Computed values

Crystal; Theory; Remark; Energy change on adsorbing a free atom at the step's foot (negative if bound) [eV]
a single In adatom at a B step (with a triangular microfacet) of Au(111); r2SCAN+rVV10; this method missed its lab check on metal adatoms; -3.635
isolated In adatom at a close-packed step edge of Ag(100); RPBE; the same calculation in r2SCAN+rVV10 missed its lab check on metal adatoms; -2.115
a single Pt adatom at a close-packed step of W(110); DFT-PBEsol; the same calculation in r2SCAN+rVV10 missed its lab check on metal adatoms; -7.443
a single Nb adatom at an A step (with a square microfacet) of Re(0001); RPBE; the same calculation in r2SCAN+rVV10 missed its lab check on metal adatoms; -6.938
single zirconium adatom at the B-type step edge, with its triangular microfacet, on titanium (0001); DFT-PBEsol; the same calculation in r2SCAN+rVV10 missed its lab check on metal adatoms; -6.975
single magnesium adatom at an A-type step, with its square microfacet, on Hf(0001); r2SCAN+rVV10; "this method missed its lab check on metal adatoms; the program warned about an electronic state; the slab's magnetism may be an artefact"; -2.548
isolated Fe adatom at a close-packed step edge of Nb(110); DFT-PBEsol; "the same calculation in r2SCAN+rVV10 missed its lab check on metal adatoms; the adatom is metastable, as it's lower once it enters or rearranges the surface"; -5.270
single zinc adatom at an A-type step, with its square microfacet, on Al(111); RPBE; the same calculation in r2SCAN+rVV10 missed its lab check on metal adatoms; -0.87
single magnesium adatom at the B-type step edge, with its triangular microfacet, on iridium (111); r2SCAN+rVV10; "this method missed its lab check on metal adatoms; the program warned about an electronic state"; -3.738